At the r2SCAN ΔSCF on r2SCAN+rVV10 geometries level, a C atom (bonded to H and 3 C; one of 3 alike) of intact adsorbed La(iPrCp)3 on (101)-oriented α-cristobalite SiO2 with a single-silanol surface concentration of 4.9 × 10¹⁴ cm⁻² (coverage 0.61 per nm²) (remark: its lab check passed, but had no case like this) shows a core-level C 1s binding energy (from the vacuum level of the adsorbate-free surface, calibrated to one measured line) of 290.07 eV.